Computed values

Crystal & Case & Method & In–F separation for the bond created by the reaction [angstrom] & Mayer bond index of the In-F bond that the reaction creates \\
\hline
pre-reaction complex of the gas-phase ligand exchange TaF5 + In(CH3)3 → Ta(CH3)F4 + In(CH3)2F & singlet spin state & ωB97X-D3(BJ) & 2.62 & 0.06 \\